compound	symmetry	system	method	remark	result
Ti$_{3}$Ru$_{2}$Au	No. 123	-	PET-OMat-S (machine-learned potential)	-	softest optical mode frequency at q = 0 (negative if unstable) 62.07 1/cm
MnPd$_{2}$O$_{6}$	No. 162	nanosheet, 1 layer	r2SCAN+rVV10	-	cleaving energy 0.38 J/m²
TiNb5Mo6	Immm	(001) surface, 13.5 Å film	HSE06	-	calculated energy gap 0.00 eV
BaCo$_{2}$F$_{6}$	No. 162	-	HSEsol	-	calculated largest energy gap near the Fermi level 4.834 eV; calculated E$_{gap}$ (HOMO-LUMO) 4.834 eV; maximum local spin moment 2.725 Bohr magnetons
Ba$_{2}$Ag$_{2}$AsSb	No. 187	-	r2SCAN0	-	calculated E$_{gap}$ (HOMO-LUMO) 1.240 eV
La$_{3}$LuO$_{6}$	No. 6	neutral vacant La site (Va$_{La}$) (site 2 of 3), 30-atom cell	r2SCAN	doubtful	net spin magnetization integrated over the cell 3 Bohr magnetons
Rb$_{2}$MnHgCl$_{6}$(100)	No. 225	10.8 Å film	PBEsol	not the ground state	electron work function 5.07 eV
Cs4CrSe4	I-42m	-	PET-OMat-S (machine-learned potential)	-	volume per atom 42.3 A^3/atom
Y$_{2}$Ni$_{3}$ZnGe$_{4}$	No. 115	substitutional Al on the Zn site (Al$_{Zn}$), 1 in 4	PBEsol	-	ΔE$_{sub}$ -0.25 eV
V2Ru4GaSi	P42/mmc	-	MACE-MPA-0 (machine-learned potential)	-	volume per atom 13.4 A^3/atom
Zr$_{2}$V$_{3}$Ir(10-10)	No. 194	13.3 Å film	r2SCAN	-	electron work function 3.60 eV
HSbS$_{2}$	No. 2	neutral vacant Sb site (Va$_{Sb}$), 32-atom cell	r2SCAN+D3(BJ)	-	calculated largest energy gap near the Fermi level 0.569 eV; calculated E$_{gap}$ (HOMO-LUMO) 0.267 eV